{"formula": "ScHfTi4", "sg": "P-6", "xc": "PET-OMAD-S (machine-learned potential)", "elastic Debye temperature θD [K]": 330.0}